formula	symmetry	system	functional	remark	result
CoSi	P213	free-standing 0.75 nm diameter [111] nanowire, 32 atoms per repeat, as Co16Si16	r2SCAN	partly reconstructed from the ideal cut; magnetic here, unlike the bulk, perhaps spuriously	average bond length change upon relaxation from the ideal cut 0.2 %; maximum internuclear distance across the wire 7.3 angstrom
alpha-quartz SiO2	-	germanium–phosphorus defect pair (Ge_Si–P_Si), charge 0, spin 1/2, about C1 symmetry, nucleus: P with 4 O at 1.49 to 1.55 Å, part of the defect, 3.17 Å from the atom with the most spin	PBEsol on HSE06 geometries	this charge is never the stable one; the isotropic part lacks core polarization; in a test radical the isotropic part was over 25% off the all-electron value	isotropic ³¹P hyperfine coupling constant 20.6 MHz; ³¹P anisotropic hyperfine coupling constant b (A∥ = a + 2b) 5.61 MHz
clean TiC(100) vs. a-SiO2 with 4.1 OH/nm²	-	initial uptake of HfCl4 after the inhibitor (dimethylamino)trimethylsilane (100 Pa; a layer with a one-molecule gap in each cell wherever it stays), precursor gas at 10 Pa	transition-state theory on r²SCAN+rVV10 (no better than guessing on published processes)	this method missed its lab check on sticking probabilities; first steps on ideal surfaces, not a film's selectivity; one patch of a glass that a learned potential made; the slab has a lower form; this approach missed its lab check on selectivity; uptake on SiO2 may be too high; uptake on TiC(100) may be too high	log₁₀ of the uptake-rate ratio of TiC(100) to SiO2 at 150 °C 1.5; log₁₀ of the uptake-rate ratio of TiC(100) to SiO2 at 250 °C 2
amorphous InGaZnO4	-	O atom (bonded to 1 In, 1 Ga and 1 Zn; 3.96 Å from the defect) at interstitial H (charge -1; as H on metal; nearest metals Zn at 1.7 Å, Zn at 1.8 Å, Ga at 3.0 Å, Ga at 3.0 Å and Zn at 3.2 Å)	HSE06 on r²SCAN geometries	such values missed their lab check; a learned potential made the glass; usually not the lowest form at this charge	¹⁷O quadrupolar coupling constant C_Q 3.56 MHz
dissociation of InH3(C2H4) into InH2(C2H4) and H in the gas phase	-	-	ωB97M-V//ωB97X-D3(BJ)	not checked against measurements	ΔE_diss(0 K) 3.04 eV
Mo2C	Pbcn	tungsten incorporated on the molybdenum sublattice, chemical potentials bounded by the elemental phases or spontaneous vacancy formation, competing compounds not considered	PBEsol on r²SCAN geometries	not checked against measurements	solution energy of W under Mo-rich conditions, relative to bulk W 0.11 eV; solution energy of W under C-rich conditions, relative to bulk W -0.19 eV
monoclinic ZrO2	P21/c	calcium incorporated on the zirconium sublattice	r2SCAN	-	calcium Bader net charge at a total defect charge of 0 1.57 e; calcium Bader net charge at a total defect charge of -2 1.57 e
*NH3 + *F → *NH2 + *HF on Ru(0001)	-	-	RPBE//rev-vdW-DF2	not checked against measurements	ΔE of reaction with adsorbates at infinite separation 0.56 eV
anatase TiO2 with 1 Lu for Ti and 1 Ta for Ti in 8 formula units	-	lowest arrangement found, stress-free, space group P2, the ideal anatase cell's axes a ≤ b	r²SCAN+rVV10	not checked against measurements; functionals disagree on whether it's polar; the cell is polar, so this may be a frozen ferroelectric's response; its symmetry isn't settled; includes local shifts around the defects	P_ion (formal charges) 3.0 μC/cm²
BN	F-43m	N-site P at the (111) ISF, in the q = 0 charge state	HSE06 on r²SCAN geometries	not checked against measurements	ΔE_seg (site adjacent to the fault plane, nearest position, negative = segregation favored) -0.154 eV
isolated neutral C–F diatomic system	-	most stable electronic state found, E = 0 for the dissociated atoms	scalar-relativistic ωB97M-V	not checked against measurements	V(r = 0.25 Å) 840.8 eV; V(r = 0.3 Å) 584.7 eV; V(r = 0.35 Å) 421.1 eV; V(r = 0.4 Å) 301.5 eV; V(r = 0.45 Å) 214.1 eV; V(r = 0.5 Å) 150.8 eV
reaction Ti(CH3CH(CH3)O)(NH2)* → Ti(CH3CH(CH3)O)(NH)* + H* on N/Ti-terminated TiN(100)	-	-	r²SCAN+rVV10//rev-vdW-DF2	the same calculation in rev-vdW-DF2 missed its lab check; the barrier may be too low, as DFT didn't follow the whole path	activation energy from the adsorbed reactant 0.88 eV
elementary step CCCCHO* + * → CCCCO* + H* on Mo(110)	-	-	RPBE//rev-vdW-DF2	-	activation energy from the adsorbed reactant 1.17 eV
aqueous oxidation of the Si-Si bond of SiH2(OH)-SiH2PH2 (a cluster model of phosphorus-doped silicon) by H2O2	-	3 additional explicit water molecules, 1 M etchant, stepwise oxidation, alternative to the lowest pathway found	ωB97M-V/C-PCM//B3LYP-D4	this method missed its lab check	Gibbs free energy barrier at 25 °C (largest rise from the reactants or any preceding minimum) 104.7 kJ/mol
In-Ga-Zn oxide (amorphous, 2:1:3 metal atomic ratio)	-	O atom (bonded to 1 In, 1 Ga and 1 Zn; to 1 In, 2 Ga and 1 Zn without the defect; 3.52 Å from the defect) at interstitial H (charge -1; as H on metal; nearest metals Ga at 1.7 Å, Zn at 2.0 Å, Zn at 2.4 Å, Zn at 2.8 Å and Zn at 3.2 Å)	r2SCAN	not checked against measurements; a learned potential made the glass; usually not the lowest form at this charge; without the cell's charged background, about 0.2 eV higher per unit of positive charge; with the core hole its sign may differ	initial-state O 1s core-level shift (CLS) from the mean O binding energy in the defect-free film 0.02 eV; defect-induced initial-state shift in the O 1s binding energy of the same atom -0.26 eV
monoclinic HfO2	P21/c	silicon–oxygen defect pair (Si_Hf–O_i), charge +1, spin 1/2, about C1 symmetry, nucleus: Hf with 8 O at 2.03 to 2.68 Å, 2.68 Å from the atom with the most spin	HSE06	the isotropic part lacks core polarization	hafnium-177 hyperfine interaction tensor eigenvalue closest to zero -4.51 MHz; ¹⁷⁷Hf A-tensor eigenvalue of intermediate magnitude -4.80 MHz; ¹⁷⁷Hf principal hyperfine coupling constant (largest in magnitude) -5.41 MHz